Computed values

1. ordered Ga0.375Al0.625P (Amm2), Si atom occupying a P lattice site (SiP) (site 5 of 6), substitution level 1/16: DFT (PBEsol) (remark: doubtful) net magnetic moment of the simulation cell (spin only) 0.118 μB, maximum local spin moment 0.025 μB
2. FeOsBaO6 (P312), neutral interstitial Ar (Ar_i), 27-atom supercell: DFT-LDA density of states within about 0.4 eV of the Fermi energy 0.494 states/eV per atom, spin polarization near EF -29.33 %, net magnetic moment of the simulation cell (spin only) 0.747 μB, maximum local spin moment 0.941 μB
3. beta-Mn-type Al2Mo3C, Zn atom occupying an Al lattice site (ZnAl), substitution level 1/16: HSE06 hybrid DFT (remark: doubtful: the cells may differ in a second way, such as a distortion that only some of them made, so their differences needn't come from the stated change) density of states within about 0.4 eV of the Fermi energy 0.450 states/eV per atom
4. Ni5Ti3 (P4/mmm), (110) face, 6.5 Å thin film: r2SCAN meta-GGA surface energy σ 1.99 J/m2
5. RaMn2O3 (C2/m): HSE06 hybrid DFT theoretical largest Eg near the Fermi energy 2.547 eV, theoretical energy gap between occupied and unoccupied states 2.547 eV, maximum local spin moment 4.245 μB
6. Al2InNP2 (Imm2), (100) face, 5.6 Å thin film: vdW-DF2 VBM depth below vacuum 5.47 eV
7. Pt5MoV4 (P4/mmm), (110) face, 3.8 Å thin film: HSE06 hybrid DFT theoretical band gap Eg 0.00 eV
8. Mo3B2 (P4/mbm), Cl atom occupying a B lattice site (ClB), substitution level 1/12: TPSS density of states within about 0.4 eV of the Fermi energy 0.574 states/eV per atom
9. HfZnGa6 (P4/mmm), neutral Hf vacancy, 32-atom cell: HISS density of states within about 0.4 eV of the Fermi energy 0.322 states/eV per atom
10. In5NP2Sb2 (R3m), (11-20) face, 4.2 Å thin film: r2SCAN+SOC VBM depth below vacuum 5.38 eV
11. MoTi3C4 (R-3m): r2SCAN meta-GGA lattice constant a 3.057 Å, length of lattice vector c 30.12 Å, mass density 5.878 g/cm³, ⟨dNN⟩ 2.163 Å, minimum interatomic distance 2.159 Å
12. Cu4AgF8 (C2/m), neutral Cu vacancy (VCu) (site 1 of 2), 26-atom supercell, referenced to the pure elements: DFT (PBEsol) (remark: doubtful) formation energy E_f 0.63 eV
13. Pt2Fe2V, (001)-oriented slab, ~8 Å thick ({110} of the parent tetragonal lattice), outermost Pt replaced by Ni: r2SCAN meta-GGA (remark: doubtful) WF 4.46 eV
14. Cd2ZnSeTe2 (Cmc21), (010) surface, 11.4 Å film: WC VBM depth below vacuum 5.47 eV
15. SnRuMg2 (P63/mmc), neutral Mg antisite on the Ru site (MgRu), 32-atom supercell: r2SCAN meta-GGA (remark: doubtful: the average over energy may be far from the value at the Fermi level itself, and can even change the other way) density of states within about 0.4 eV of the Fermi energy 0.508 states/eV per atom
16. Ag2SnSTe2 (Cmc21), (100) surface, 13.2 Å film: r2SCAN meta-GGA VBM depth below vacuum 5.13 eV
17. germanium(II) oxide (Pca21), two-dimensional structure, 1L: rVV10 VBM depth below vacuum 5.76 eV
18. AlB2-type chromium diboride (P6/mmm), Sn atom occupying a Cr lattice site (SnCr), 5.56% Sn-doped: PBEsol+DMFT maximum long-time d-shell magnetic moment in the paramagnetic phase 1.278 μB, largest instantaneous d-shell magnetic moment 2.260 μB
19. GaRhY (Pnma), (010) face, 4.3 Å thin film: r2SCAN+SOC WF 3.55 eV
20. Mo3V5 (P4/mmm), Nb atom occupying a Mo lattice site (Nb_Mo) (site 2 of 2), substitution level 1/12: r2SCAN meta-GGA substitution energy 0.51 eV
21. Ga3Pd2Y3Ge (P-62m): PET-OMat-S (machine-learned potential) single-crystal elastic constant C44 33.61 GPa, Hill-averaged Poisson ratio 0.325, longitudinal sound speed in the polycrystalline material 4.172 km/s, vt (polycrystal) 2.125 km/s, Debye characteristic temperature from elastic data 259.8 K
22. BaSr3Pd (I4mm), (100) surface, 6.0 Å film: r2SCAN+SOC WF 2.41 eV
23. Sn2TaSSe5 (Cm), two-dimensional structure, 1L: rVV10 energy of cleavage 0.36 J/m2
24. Ti3Ru8Al5 (I4mm), neutral Al vacancy (site 5 of 5), 32-atom cell: HSE06 hybrid DFT density of states within about 0.4 eV of the Fermi energy 0.581 states/eV per atom